Calculated properties

formula	space group	theory	static Kurtz–Perry effective NLO coefficient dKP [pm/V]	maximum co-polarised NLO coefficient d in the static limit [pm/V]
MgHgTe2	#122	r2SCAN, static, by perturbation theory	78.12	106.73